| compound | symmetry | system | theory | remark | result |
|---|---|---|---|---|---|
| Cu3S4Sb | P-43m | - | PBEsol | - | bulk modulus 82 GPa |
| GaPt4Sn | P4/mmm | - | HSE12s+SOC | doubtful | density of states within about 0.2 eV of the Fermi level 0.266 states/eV per atom |
| B19 MoRh | - | +1.2% uniaxial strain parallel to [010] | HISS | without LO-TO splitting | highest zone-center phonon 230 cm-1 |
| K2Na4Rb2S3Se | I4mm | - | optB88-vdW | - | electron effective mass 0.28 m_e |